Computed values

[HSE06 hybrid DFT] CdMn2TiO6 (R3): largest spin moment on one atom = 4.338 μB
[mBJ] Fe1 Li1 O6 Sn1 Zr1 (R3) (remark: not the ground state): largest spin moment on one atom = 4.164 μB